DFT results

hydroxylated monoclinic HfO2(-111), with 2.3 terminal OH and 2.3 bridging OH per nm², reaction O-GaMe2* + H2O → O-GaMe(OH)* + CH4 (co-reactant's ligand exchange; following O-H* + GaMe3 → O-GaMe2* + CH4; the grafted Ga is bonded to one O and one OH of the surface), 1.31 nm² cell
functional: HSE06-D3(BJ)//r2SCAN+rVV10
E_LUMO − E_vac of the slab after reaction, with any gaseous byproduct removed: -1.42 eV